DFT results

We ran r²SCAN+rVV10 on the reaction Si-O + NH3 → Si-NH2 + H-O of one molecule with one Si-O bond in amorphous phase of CaMgSi₂O₆ (at one 1.62 Å bond picked for a low transition state, with the attacked Si bonded to 4 O, and the leaving O to 1 Si, 2 Mg and 1 Ca at angles of 77°, 96° and 147° to the bond) (remark: a learned potential made the glass; other bonds change too) and found that its zero-point correction to the energy of the molecule beside the bond before it reacts (relative to the free gas and the empty glass) is 0.15 eV.